First-principles data

## NiCeRbSe3 [Cmcm]
r²SCAN+rVV10 results
quadrupole coupling size (Ni): 61.4 MHz
highest NQR line (Ni): 32.9 MHz

## ScZnGaSi [Pmmm]
r²SCAN results
quadrupole coupling size (Zn): 7.20 MHz
highest NQR line (Zn): 2.07 MHz
field gradient Vzz (Ga): 6.21 ×10²¹ V/m²
field gradient's asymmetry (Ga): 0.91
quadrupole coupling size (Ga): 25.7 MHz
highest NQR line (Ga): 14.5 MHz

## La3GaGe [Pmmn]
r²SCAN results
quadrupole coupling size (Ge): 27.9 MHz
highest NQR line (Ge): 4.57 MHz

## Rb3B12H12Br [R-3m]
r²SCAN results
quadrupole coupling size (Br): 9.82 MHz
highest NQR line (Br): 4.91 MHz

## Sc3Pd4Ga [P4/mmm]
r²SCAN results
quadrupole coupling size (Ga): 4.70 MHz
highest NQR line (Ga): 2.35 MHz

## C26H20MnN10O4S2 [P-1]
r²SCAN+rVV10 results
quadrupole coupling size (S): 34.1 MHz
highest NQR line (S): 17.1 MHz

## ZnSc3N [Cmcm]
r²SCAN results
quadrupole coupling size (N): 0.153 MHz
highest NQR line (N): 0.142 MHz

## In3Sr2Ge2 [C2/m]
r²SCAN results
quadrupole coupling size (Ge): 30.5 MHz
highest NQR line (Ge): 4.83 MHz

## YBaLiCl6 [P-31c]
r²SCAN+rVV10 results
quadrupole coupling size (Cl): 6.32 MHz
highest NQR line (Cl): 3.54 MHz

## Cu3ZnFe4O12 [Im-3]
r²SCAN+U results
quadrupole coupling size (Zn): 3.57 MHz
highest NQR line (Zn): 1.07 MHz
field gradient Vzz (Fe): -3.01 ×10²¹ V/m²
field gradient's asymmetry (Fe): 0.61
field gradient Vzz (O): -9.88 ×10²¹ V/m²
field gradient's asymmetry (O): 0.36

## PmKCs2Cl6 [P21/c]
r²SCAN+rVV10 results
quadrupole coupling size (K): 0.361 MHz
highest NQR line (K): 0.199 MHz

## NiGaTe2 [I-42d]
r²SCAN+rVV10 results
quadrupole coupling size (Ga): 0.853 MHz
highest NQR line (Ga): 0.427 MHz
field gradient Vzz (Te): -22.8 ×10²¹ V/m²
field gradient's asymmetry (Te): 0.67

## Bi2ZnCa2 [Ibam]
r²SCAN+rVV10 results
quadrupole coupling size (Zn): 4.50 MHz
highest NQR line (Zn): 1.35 MHz
field gradient Vzz (Bi): -34.3 ×10²¹ V/m²
field gradient's asymmetry (Bi): 0.48
quadrupole coupling size (Bi): 350 MHz
highest NQR line (Bi): 57.2 MHz

## Ba8SrCa2 [C2/m]
r²SCAN results
quadrupole coupling size (Ca): 0.515 MHz
highest NQR line (Ca): 0.110 MHz

## RuScCa2O6 [P21/c]
r²SCAN results
quadrupole coupling size (Sc): 3.35 MHz
highest NQR line (Sc): 0.709 MHz
field gradient Vzz (Ru): -0.94 ×10²¹ V/m²
field gradient's asymmetry (Ru): 0.63
quadrupole coupling size (Ru): 10.5 MHz
highest NQR line (Ru): 2.95 MHz

## VMg2O4 [I41/amd]
r²SCAN+U results
quadrupole coupling size (V): 11.1 MHz
highest NQR line (V): 2.37 MHz
field gradient Vzz (O): 4.48 ×10²¹ V/m²
field gradient's asymmetry (O): 0.77
quadrupole coupling size (O): 2.77 MHz
highest NQR line (O): 0.763 MHz